Simulation summary

Ti-substituted Hf0.5Zr0.5O2 with the tetragonal P42/nmc structure and an Ti cation fraction of 6.25%, in-plane cell vectors of the polar phase's (111) plane scaled by 0% biaxial strain, own orientation of lowest energy, one special quasi-random Hf15Zr15Ti2O64 cell by DFT (r2SCAN) (remark: not checked against measurements; the tetragonal cell is distorted, and is tetragonal only on average) => ⟨ε∞⟩ 4.93
InGaZnO4 (amorphous, quench rate = 3 K/ps), Zn atom (bonded to 4 O and 1 H; to 4 O without the defect; 2.16 Å from the defect) at an O vacancy holding one H (charge -1; as H on metal; the missing O was bonded to 2 In, 1 Ga and 1 Zn; nearest metals Zn at 1.7 Å, Ga at 1.7 Å, In at 2.0 Å, In at 2.3 Å and Zn at 3.2 Å) by DFT (r2SCAN) (remark: not checked against measurements; a learned potential made the glass; it may ionize in a larger cell; metals trap two of the electrons, and in HSE06 such forms are almost never as stable as charge +1; without the cell's charged background, about 0.2 eV higher per unit of positive charge; with the core hole its sign may differ) => Zn 1s binding energy shift in the initial-state approximation, relative to the Zn mean in the pristine film -0.32 eV, initial-state ΔBE(Zn 1s) vs. the same atom without the defect -0.13 eV
Mo [Im-3m], solute Al on the (110) surface, unreconstructed, with the step along [1-11], on the vicinal (5 4 -1) surface with terraces 11.5 Å wide, one Al per 8.1 Å of step, with Al in place of a top-layer Mo atom in the terrace's middle by DFT (PBEsol) (remark: converged only to about 0.04 eV) => change in work function (Φ − Φ_clean) 0.01 eV
SiH(NMe2)3 adsorbed on 4H-SiC(0001), with one OH on each top Si atom, coverage 1.02 × 10¹⁴ cm⁻², molecular state by r2SCAN+rVV10 (remark: not checked against measurements; an idealized termination) => adsorption energy (negative if bound) -0.63 eV
cyclo[CCH2CH2CHCHCH2CH2CH]* on Ru(0001) by rev-vdW-DF2 => Bader net charge Q_ads -0.66 e, work function shift on adsorption at 1 adsorbate per 1.02 nm² -1.30 eV, largest harmonic frequency of the adsorbed species 2982 cm^-1
Cu native-oxide surrogate, Cu2O(100) with 5.6 bridging OH per square nanometer, reaction C3H9OSi* + H* → C3H10OSi at a full inhibitor layer of (dimethylamino)trimethylsilane (bound by SiMe3(NMe2) + H* → SiC3H9* + C2H7N; 2.8 per nm²), supercell area of 1.43 nm² by HSE06-D3(BJ)//r2SCAN+rVV10 (remark: r2SCAN+rVV10 missed its lab check on layers' densities and losses; a lower path may exist; an unconfirmed saddle) => kinetic barrier 2.23 eV
corundum (aluminum(III) oxide), vacant Al site (Va_Al), charge -1, spin 1, about C1 symmetry, nucleus: Al with 6 O at 1.83 to 1.99 Å, 1.93 Å from the atom with the most spin by DD-PBE0 on HSE06 geometries (remark: the isotropic part lacks core polarization) => ²⁷Al isotropic hyperfine coupling constant -12.3 MHz, b(²⁷Al) = (A∥ − A_iso)/2 0.69 MHz
Si(100)-(2×1), with one OH and one H on each dimer, and every OH on the same side of the row, reaction O-H* + Ru(EtCp)2 → O-Ru(EtCp)* + EtCpH (Ru(EtCp)2 = bis(ethylcyclopentadienyl)ruthenium) at a full inhibitor layer of (dimethylamino)trimethylsilane (bound by SiMe3(NMe2) + H* → SiC3H9* + C2H7N; 3.4 per nm²), less one molecule per cell,, 1.18 nm² cell by r2SCAN+rVV10 (remark: not checked against measurements) => ΔE_rxn (separated reactants → adsorbed products) 1.42 eV
gas-phase dissociative ionization e⁻ + La(iPr-fmd)2 → La(iPr-fmd)⁺ (rearranged) + iPr-fmd + 2 e⁻, iPr-fmd: N,N'-diisopropylformamidinato by PBE0-D3(BJ)//ωB97X-D3(BJ) (remark: not checked against measurements) => 0 K thermochemical threshold energy 9.15 eV
wurtzite Al0.67Sc0.33N(0001) sandwiched between short-circuited Ti-terminated TiB2(0001) electrodes, abrupt-interface single-domain slab with 8 cation planes, minority cations forming ordered zigzag chains, film lattice imposed in plane on AlB2-type TiB2 by r2SCAN+rVV10 (remark: not checked against measurements; the electrode is strained by up to 6.8%; sensitive to spin) => electric field across the film thickness (negative when opposing the polarisation) 6.8 MV/cm
two-dimensional WSe2 monolayer, recoil ejection of Se from the surface, kick 25° from the outward normal at a random open azimuth to the Se atom, which has 3 Se-W bonds to the surface and is outermost, 1.51 nm² cell at 0 K by r2SCAN molecular dynamics (remark: not checked against measurements) => estimated outward kinetic energy of the ejected Se atom after a recoil of 6.472 eV 0.23 eV, estimated outward kinetic energy of the ejected Se atom after a recoil of 9.323 eV 2.67 eV
one B solute atom at a top-plane substitutional site of the Rh(211) stepped surface, B displaced from the lattice site after relaxation by r2SCAN+rVV10 on rescaled rev-vdW-DF2 geometries (remark: the same calculation in rev-vdW-DF2 missed its lab check on pure metals; the slab may have a lower magnetic state) => formation energy of substitutional B at the Rh site relative to BH3(g) − 3/2 H2(g) and Rh(s) -1.73 eV, segregation energy E_seg with respect to the same type of site at a depth of 4.5 Å (negative if this site is favoured) -1.89 eV
OH-terminated m-ZrO2(-111) (4.5 bridging OH nm⁻²), F atom (bonded to Zr of the surface; accepting an H bond from O; one of 2 alike) of reacted F2 (split into 2 × F (on Zr)), surface coverage 0.75 nm⁻² by HSE06 ΔSCF on r2SCAN+rVV10 geometries (remark: its lab check passed, but had no case like this; other products may be lower) => F 1s binding energy (referenced to the vacuum level of the adsorbate-free surface, calibrated to one measured line) 688.40 eV
dissociation of BH2 into BH and H in the gas phase by B2GP-PLYP-D3(BJ)//ωB97X-D3(BJ) (remark: not checked against measurements) => D_0 3.61 eV
gas-phase reaction TiCl3(NHEt) → TiCl3(NH2) + C2H4 by PBE0-D3(BJ) (remark: not checked against measurements) => enthalpy of activation, ΔH‡, at T = 298 K for one step 295.2 kJ/mol, entropy of activation at 298 K and 1 bar (one step) 3 J/(mol K)
OH-terminated amorphous SiO2 (4.1 OH nm⁻²), band of the antisymmetric Si-Cl stretch of Cl bonded to Si (mixed with the motion of the slab's own bonds; the higher in wavenumber of 2 such; one mode per cell) at the reacting site after the step O-H* + SiCl4 → O-SiCl3* + HCl, simulation cell of 1.5 nm² by r2SCAN+rVV10 (remark: one small patch, and a learned potential made the glass; the product may have lower forms) => average bond length for the stretching mode 2.014 angstrom, longitudinal interatomic force constant (Cartesian IFC) of the bond 16.9 eV/Å²
Ga2O3 with an amorphous structure, O atom (bonded to 3 Ga; 2.73 Å from the defect) at an O vacancy holding one H (charge -1; as H on metal; the missing O was bonded to 4 Ga; nearest metals Ga at 1.2 Å, Ga at 1.5 Å, Ga at 3.2 Å, Ga at 3.4 Å and Ga at 3.4 Å) by HSE06 on r2SCAN geometries (remark: such values missed their lab check; a learned potential made the glass; metals trap two of the electrons, and in HSE06 such forms are almost never as stable as charge +1) => electric quadrupole coupling constant C_Q of the O-17 nucleus 7.04 MHz
a-HfO2 with a surface OH coverage of 6.7 per nm², tetrakis(dimethylamido)hafnium adsorbed on a full inhibitor layer of (dimethylamino)trimethylsilane (bound by SiMe3(NMe2) + H* → SiC3H9* + C2H7N; 2.5 per nm²), less one molecule per cell,, supercell area of 1.19 nm² by transition-state theory on rev-vdW-DF2//r2SCAN+rVV10 (remark: not checked against measurements; one patch of a glass that a learned potential made; with estimated vibrations) => activation energy for molecular desorption from the Arrhenius equation at 250 °C 0.79 eV, log10 of the rate constant for non-dissociative desorption in s⁻¹ at 150 °C 9.7, log10 of the rate constant for non-dissociative desorption in s⁻¹ at 250 °C 11.5, log10 of the rate constant for non-dissociative desorption in s⁻¹ at 350 °C 12.7
ordered Hf0.5Zr0.5O2 [Pc, #7], interstitial H atom (H_i), polar orthorhombic phase, Hf and Zr in alternate (001) planes, charge -1, C1 symmetry, local vibrational mode: the 3rd highest of 3 by DFT (r2SCAN) => Δω_harm (H→D at the defect) -272.5 cm^-1, ν(H)/ν(D) (harmonic, H → D at the defect) 1.328
gaseous RuFCl3⁻, quartet, anion of: trichlorofluororuthenium by ωB97X-D3(BJ) => lowest Hirshfeld spin population (Nα − Nβ) on one Cl atom 0.13, highest chlorine atomic spin population (Hirshfeld) 0.14
HfF4(100), reaction Hf(TMEDA)* + 4 F* → Hf vacancy + HfF4(TMEDA)(g) (TMEDA = tetramethylethylenediamine) at a top Hf atom (originally bonded to 6 F), 1.52 nm² cell by r2SCAN+rVV10 (remark: not checked against measurements) => desorption energy (E_des) of the etch product 3.56 eV
formation of WO(N(CH3)2)Cl3 and SiH3Cl from WOCl4 and SiH3N(CH3)2 by gas-phase ligand exchange by ωB97M-V//ωB97X-D3(BJ) (remark: not checked against measurements) => activation enthalpy at 298 K relative to the separated reactants on the singlet surface 12.4 kJ/mol
the gas-phase dissociative ionization e⁻ + GeClBr3 → GeClBr2⁺ + Br + 2 e⁻ by r2SCAN-D4//ωB97X-D3(BJ) (remark: not checked against measurements) => 0 K thermochemical threshold energy 11.35 eV
[Co(C3H2O4)(H2O)4](aq), octahedral, quartet, ligand bound by 2 carboxyl O; ligand, in any protonation state: malonate by B3LYP-D4/C-PCM with no outer waters => maximum harmonic frequency ω_max 3832 cm^-1
gas-phase reaction GeCl3(OEt) → GeHCl3 + MeCHO by r2SCAN-D4//PBE0-D3(BJ) (remark: not checked against measurements) => enthalpy of activation, ΔH‡, at T = 298 K for one step 256.0 kJ/mol
one Sc atom on suspended single-layer 1H-WSe2 containing one W vacancy, adsorbed state for incidence from below by r2SCAN+rVV10 (remark: this method missed its lab check) => z coordinate relative to the sheet's mid-plane -2.65 angstrom
TiN [Fm-3m], under a constant hydrostatic tension of 2 GPa, in tension along [111], other stresses relaxed, stress and strain counted from the hydrostatic state by RPBE (remark: not checked against measurements; in r2SCAN an instability sets in before the peak) => tensile σ_ideal (first true-stress peak) 93.7 GPa, critical engineering strain εc at peak tensile stress 42.5 %
Al_Ni at the Σ11 (113)[1-10] symmetric tilt grain boundary in CaF2-type NiSi2, one impurity atom per 0.72 nm² by RPBE (remark: not checked against measurements) => change in Griffith work of interfacial separation per solute atom (Rice-Wang, negative if embrittling), solute kept at the site where cleavage finds it -1.07 eV
gaseous MoCpCl(CO)⁺, doublet, cation of: carbonylchloro(cyclopentadienyl)molybdenum by ωB97X-D3(BJ) (remark: a ground state's spin is unsure) => shortest center-to-ligand Mo-C distance 2.041 angstrom, maximum centre-to-ligand Mo–C distance 2.366 angstrom, distance between the molybdenum and chlorine atoms 2.202 angstrom, angle C-Mo-Cl 94 °, ∠C–Mo–Cp 101 °, ∠Cl–Mo–Cp 164 °
amorphous mixed oxide of indium, gallium and zinc in the atomic proportions 2:1:1, Zn atom (bonded to 5 O at 1.96 to 2.48 Å), defect-free, melt-quenched sample 1 by LAK on r2SCAN geometries (remark: such values missed their lab check; a learned potential made the glass) => ⁶⁷Zn quadrupole coupling C_Q (eQV_zz/h) -11.0 MHz
pair of neutral Ar and Co atoms in vacuum, lowest state found, impact parameter b = 0, vs. Ecm by scalar-relativistic r2SCAN (remark: not checked against measurements; r2SCAN's free Co atom has a configuration that isn't the lowest in CCSD(T)) => minimum internuclear distance at a collision energy of 1 eV 1.959 angstrom, minimum internuclear distance at a collision energy of 3 eV 1.708 angstrom, minimum internuclear distance at a collision energy of 10 eV 1.431 angstrom, minimum internuclear distance at a collision energy of 30 eV 1.181 angstrom, minimum internuclear distance at a collision energy of 100 eV 0.900 angstrom
reaction ZrI2* → ZrI* + I* on Si-terminated ZrSi2(021) (axes c < a < b) by rev-vdW-DF2 (remark: this method missed its lab check) => barrier height from the adsorbed reactant to the transition state 0.60 eV